formula & case & functional & remark & log10 of the zero-point-corrected reverse rate per second (at 125 °C) & log10 of the zero-point-corrected reverse rate per second (at 400 °C) \\
\hline
N DB with two Si back bonds near the Si$_2$N$_2$O/(001) Si interface & 0.9 Å into the amorphous Si2N2O from interface 1, total charge 0, reaction: N-H → bare N + H in a nearby bond & HSE06 + transition-state theory with a kT/h prefactor & one path at one site in one model; the atom ends bonded to another, not bare; the bonds that change differ from those named; not checked against measurements & -12.3 & -1.8 \\
SiO2 on Si0.75Ge0.25(110) strained to Si & Si dangling bond (backed by three Si, a centre of the Pb family) near the interface, 0.9 Å into the Si0.75Ge0.25 from interface 1, total charge 0, reaction: Si• + H2O → Si-OH + H & HISS + transition-state theory with a kT/h prefactor & one path at one site in one model; the bonds that change differ from those named; the released atom ends up bonded, not free; not checked against measurements & 2.2 & 6.8 \\